DFT results

r2SCAN+rVV10 run on monoclinic NpS4Zr (space group C2/m) finished: hole density of states mass = 8.8 m_e, effective density of valence states at 300 K = 6.6e+20 per cm³, distance to the next valence band of its spin = 0.00 eV
r2SCAN meta-GGA run on Ba2Mg4InSi3 (space group P-4m2) finished: mean interband ε2 from 800 to 2500 nm = 11
HSE06 hybrid DFT run on Rb2TeF8 (space group Imm2) finished: calculated band gap = 5.19 eV
r2SCAN meta-GGA run on orthorhombic MnN3Y2 (space group Immm) finished: bulk over shear modulus = 1.49, longitudinal sound speed = 7.47 km/s, transverse sound speed = 4.44 km/s, mean sound speed = 4.92 km/s, Debye temperature = 625 K, minimum lattice thermal conductivity = 1.7 W/(m K)
r2SCAN meta-GGA run on monoclinic Al9Pd3Y2 (space group C2/c) finished: electrons per atom (filled shells, Y 4d) = 2.5, band centre from the Fermi level (filled shells, Y 4d) = -2.85 eV, electrons per atom (filled shells, Pd 4d) = 9.3, band centre from the Fermi level (filled shells, Pd 4d) = -4.99 eV, electrons per atom (filled shells, Al 3p) = 2.1, band centre from the Fermi level (filled shells, Al 3p) = -4.25 eV
r2SCAN meta-GGA run on cubic IrPY (space group P2_13) finished: states at the Fermi level = 0.18 per eV per atom
r2SCAN meta-GGA run on orthorhombic mercury(II) sulfate (space group Pmn2_1) finished: mean Bader basin volume (Hg) = 17.9 Å³, mean Bader basin volume (S) = 3.5 Å³, mean Bader basin volume (O) = 13.9 Å³
r2SCAN meta-GGA run on La4PtIn (space group F-43m) finished: mean Bader charge (La) = 0.86 e, mean Bader charge (Pt) = -2.15 e, mean Bader charge (In) = -1.25 e
r2SCAN+rVV10 run on rhombohedral Br6In2LaNa (space group R3) finished: formation energy = -1.51 eV per atom
r2SCAN meta-GGA run on Cu2AgAl2 (space group P4/mbm) finished: permittivity at 633 nm (ε1) = -22, permittivity at 633 nm (ε2) = 41
r2SCAN meta-GGA run on monoclinic Mo4Nb (space group C2/m) finished: calculated band gap = 0.00 eV
r2SCAN meta-GGA run on Hf3CuZn2 (space group P4/mmm) finished: colour CIELAB (L*) = 78, colour CIELAB (a*) = -1, colour CIELAB (b*) = 2, colour CIELAB (C*) = 2